Calculated properties

BaLa3Ag4 (space group P4/mmm), indium atom occupying a silver lattice site (In_{Ag}), 1 in every 16 substituted
functional: HSE12s
density of states within about 0.4 eV of the Fermi level: 0.768 states/eV per atom

Cu3Sn2Bi (space group P63/mmc), antimony atom occupying a tin lattice site (Sb_{Sn}), 1 in every 12 substituted
functional: r2SCAN+SOC
density of states within about 0.4 eV of the Fermi level: 0.390 states/eV per atom

L12 MnNi3, palladium atom occupying a manganese lattice site (Pd_{Mn}), 1 in every 8 substituted
functional: r2SCAN
density of states within about 0.4 eV of the Fermi level: 0.704 states/eV per atom
spin polarisation near the Fermi level: -45.61 %
net spin moment of the cell: 42.26 μB
largest spin moment on one atom: 3.666 μB

K2AuBr4 (space group P4/mmm), neutral antisite gold on the bromine sublattice (Au_{Br}), 28-atom supercell
functional: LDA
density of states within about 0.4 eV of the Fermi level: 0.198 states/eV per atom

Sr2Au3Ga (space group Pmm2)
functional: BEEF-vdW
density of states within about 0.4 eV of the Fermi level: 0.521 states/eV per atom

TiTa2NbC4 (space group P4/mmm)
functional: HSE12
density of states within about 0.4 eV of the Fermi level: 0.244 states/eV per atom

WGe2 (space group Cmcm)
functional: r2SCAN
density of states within about 0.4 eV of the Fermi level: 0.356 states/eV per atom

Ti3AlGa (space group Cm)
functional: PBEsol
density of states within about 0.4 eV of the Fermi level: 0.919 states/eV per atom
spin polarisation near the Fermi level: -1.26 %
largest spin moment on one atom: 0.345 μB
energy of mixing from Ti3Al2 and Ti3Ga2 in the R-3m structure: 1.355 meV/atom